DFT results

- CrPd4Au4 (space group I4/mmm): r2SCAN meta-GGA (remark: not the ground state) mean density of states in a window of roughly ±0.2 eV centred on EF 0.550 states/eV per atom, spin polarization around the Fermi energy 41.26 %, maximum local spin moment 3.665 μB